r2SCAN gives MgCo6P4 (P-6m2) a least unscreened plasma energy over polarisations of 2.10 eV, a lowest plasmon of 21.55 eV and a width of hyperbolic range of 0.00 eV.